DFT results

When Ta on Si's site in 4H-SiC (space group P63mc) (4H polytype, charge -1, spin 1, on the quasi-cubic site of Si, about C3v symmetry, nucleus: Si with 4 C at 1.83 to 1.90 Å, 3.14 Å from the atom with the most spin, mean of 6 alike) is calculated with PBEsol on HSE06 geometries (remark: the isotropic part lacks core polarization), the ²⁹Si isotropic hf coupling (Axx + Ayy + Azz)/3 is -28.1 MHz and the b(²⁹Si) (A∥ = a + 2b) is -0.99 MHz.
When the complex formed by a substitutional gold atom and a substitutional germanium atom in diamond cubic Si (charge 0, spin 3/2, about C3v symmetry, nucleus: Si with 4 Si at 2.36 Å, 5.94 Å from the atom with the most spin, mean of 6 alike) is calculated with hybrid DFT (HSE06) (remark: the ground state is unsure; the isotropic part lacks core polarization), the ²⁹Si isotropic hf coupling (Axx + Ayy + Azz)/3 is -7.32 MHz and the b(²⁹Si) (A∥ = a + 2b) is -1.53 MHz.
We ran hybrid DFT (HSE06) on a substitutional bismuth impurity at the silicon site in beta-Si3N4 (charge -2, spin 1/2, about Cs symmetry, nucleus: Si with 4 N at 1.67 to 1.77 Å, 2.92 Å from the atom with the most spin, mean of 2 alike) (remark: the isotropic part lacks core polarization) and found that its ²⁹Si isotropic hf coupling (Axx + Ayy + Azz)/3 is -10.8 MHz and its b(²⁹Si) (A∥ = a + 2b) is -0.74 MHz.
We ran hybrid DFT (HSE06) on the complex formed by a substitutional sulfur impurity at the oxygen site and an oxygen vacancy in low quartz (SiO2) (charge +1, spin 1/2, about C1 symmetry, nucleus: Si with 2 O at 1.61 to 1.63 Å and 1 S at 2.10 Å, with the most spin) (remark: this charge is never the stable one; the isotropic part lacks core polarization) and found that its ²⁹Si isotropic hf coupling (Axx + Ayy + Azz)/3 is -1025 MHz and its b(²⁹Si) (A∥ = a + 2b) is -58.9 MHz.